Simulation summary

We ran r²SCAN on RbK2TlBr4 (space group P2/m) (+1.2% biaxial strain in the (001) plane) and found that its wavenumber of the lowest-lying optical phonon at the Brillouin zone centre (negative if imaginary) is 30.32 cm-1, its average ε_∞ is 2.819 and its directionally averaged long-wavelength refractive index is 1.679.
We ran HSE on monoclinic AlLaTe2 (space group Pm, #6) (-3.6% [001] uniaxial strain) and found that its wavenumber of the lowest-lying optical phonon at the Brillouin zone centre (negative if imaginary) is 75.76 cm-1.
We ran r²SCAN on rhombohedral TlCa2IO6 (space group R3, #146) and found that its wavenumber of the lowest-lying optical phonon at the Brillouin zone centre (negative if imaginary) is 66.06 cm-1, its average ε_∞ is 3.811 and its directionally averaged long-wavelength refractive index is 1.952.
When tetragonal SrCsH2F (space group P4/mmm, #123) (under 1 GPa pressure) is calculated with r²SCAN, the wavenumber of the lowest-lying optical phonon at the Brillouin zone centre (negative if imaginary) is 52.19 cm-1, the average ε_∞ is 2.788, the directionally averaged long-wavelength refractive index is 1.670 and the extraordinary minus ordinary refractive index is -0.008.
We ran vdW-DF-cx on tetragonal Hf2CuSb3 (space group P-4m2, #115) and found that its wavenumber of the lowest-lying optical phonon at the Brillouin zone centre (negative if imaginary) is 62.37 cm-1.
We ran GGA-PBEsol on trigonal AlIn2P2As (space group P3m1, #156) and found that its wavenumber of the lowest-lying optical phonon at the Brillouin zone centre (negative if imaginary) is 48.31 cm-1.
When cubic tetrafluorogermane (space group I-43m, #217) is calculated with rVV10, the wavenumber of the lowest-lying optical phonon at the Brillouin zone centre (negative if imaginary) is 132.8 cm-1.
We ran GGA-PBEsol on CdHg2ZnS4 (space group Cm) (-0.5% uniaxial strain along [100]) and found that its wavenumber of the lowest-lying optical phonon at the Brillouin zone centre (negative if imaginary) is 23.37 cm-1.
When trigonal TiTa5C3 (space group P3m1, #156) is calculated with GGA-PBEsol, the wavenumber of the lowest-lying optical phonon at the Brillouin zone centre (negative if imaginary) is -26.95 cm-1.
We ran HSE on fluorite-type gold dialuminide (ε_biax = +2.4% in the (001) plane, all other strains zero) and found that its wavenumber of the lowest-lying optical phonon at the Brillouin zone centre (negative if imaginary) is 203.7 cm-1.
We ran r2SCAN+D3(BJ) on TiPt2S2Se4 (space group P3m1) and found that its wavenumber of the lowest-lying optical phonon at the Brillouin zone centre (negative if imaginary) is 21.63 cm-1.
We ran DFT-LDA on cubic GaCa3O (space group Pm-3m, #221) (under biaxial strain of -0.8% in the (001) plane) (remark: doubtful) and found that its wavenumber of the lowest-lying optical phonon at the Brillouin zone centre (negative if imaginary) is 113.6 cm-1.
When tetragonal HgRh2Nb (space group I4/mmm, #139) (under biaxial strain of +2% in the (001) plane) is calculated with HSE12, the wavenumber of the lowest-lying optical phonon at the Brillouin zone centre (negative if imaginary) is 98.53 cm-1.
When cubic barium metasilicate (space group Pm-3m, #221) (lattice parameters set to SrSiO3 values) is calculated with MACE-MPA-0 (machine-learned potential), the wavenumber of the lowest-lying optical phonon at the Brillouin zone centre (negative if imaginary) is 291.4 cm-1.
When 2H-tantalum(IV) selenide (space group P6_3/mmc, #194) (+0.8% [1-100] uniaxial strain) is calculated with rVV10, the wavenumber of the lowest-lying optical phonon at the Brillouin zone centre (negative if imaginary) is 15.55 cm-1.
We ran GGA-PBEsol on cubic BiAuCa2 (space group Fm-3m, #225) (under biaxial strain of -2.25% in the (001) plane) and found that its wavenumber of the lowest-lying optical phonon at the Brillouin zone centre (negative if imaginary) is 32.53 cm-1.